At the rev-vdW-DF2 level, TiNb (space group Fd-3m) shows an electronic DOS in a window of about ±0.2 eV centered on the Fermi energy of 1.988 states/eV per atom and an avg. Fermi velocity v_F of 3.293 10⁵ m/s.
According to HSE06, ordered Ga0.75Al0.25Sb0.25As0.75 (space group P3m1) has a cell volume per atom of 24.4 Å^3/atom.
According to HSE06, SbSAt (space group P2_1/m) has a m_e* of 0.24 m_e.
According to HISS, CsRbAu2Te2Se4 (space group C2) (+1% uniaxial strain along [100], other dimensions held) has a computed E_g of 2.00 eV.
At the PET-OMat-S (machine-learned potential) level, NbAgNi4 (space group F-43m) shows a formation enthalpy of -0.14 eV per atom.
At the mTASK level, ordered Sc0.25In0.25Al0.5N (space group C2/m) shows a computed E_g of 3.01 eV.
According to optB88-vdW, NaLiSrBr4 (space group Cm) has a m_e* of 0.34 m_e.
At the HSE06 level, MnPd2PtO6 (space group Cmmm) (remark: doubtful) shows a computed E_g of 0.27 eV.
According to GAM, PbTe (space group P63/mmc) (+1.6% uniaxial strain along [11-20], other dimensions held) has a lowest zone-centre optic mode frequency (negative when imaginary) of -58.21 cm⁻¹.
According to PBEsol, Ba2Zn3Ga (space group Pmm2) has a calculated density of 5.525 g/cm³, an average nearest-neighbor distance of 2.892 Å, a lattice constant a of 4.514 Å, a lattice parameter b of 4.542 Å, a unit cell dimension c of 7.924 Å and a mean distance between the zinc site and the 3 closest atoms of 2.642 Å.
At the WC level, Mn2PtGe (space group P4/mmm) (-2.4% uniaxial strain along [100]) shows an electronic DOS in a window of about ±0.2 eV centered on the Fermi energy of 0.800 states/eV per atom, an avg. Fermi velocity v_F of 2.539 10⁵ m/s, a spin polarization near E_F of -48.86 % and a highest spin magnetic moment among all atomic sites of 3.152 μ_B.
According to PBEsol, Ag2In4Ni2Bi3Sb (space group C2) has a formation enthalpy of 0.03 eV per atom.
At the TM level, BaAlGaPo4 (space group I222) shows a cell volume per atom of 36.4 Å^3/atom.
According to r2SCAN+SOC, TaCuGe (space group P4/nmm) has a computed E_g of 0.00 eV.
According to PBEsol, Ir2ZnGe (space group Fm-3m) (on the lattice of Ni2ZnGe) has a bulk resistivity at room temperature of 6.8 μΩ-cm.
At the LDA level, ordered In0.25Al0.75As (space group I-42m) (on the lattice of InAl3P4) shows a computed E_g of 1.40 eV.